We ran r2SCAN+U on Na6FeCl8 (Fm-3m) and found that its antiferromagnetic ordering temperature is 0.38 K, its magnetic transition temperature from mean-field theory (MFT) is 0.82 K, its spin wave (SW) bandwidth W_SW is 0.19 meV, its maximum magnon velocity v_max is 0.16 km s⁻¹ and its slowest magnon speed is 0.01 km s⁻¹.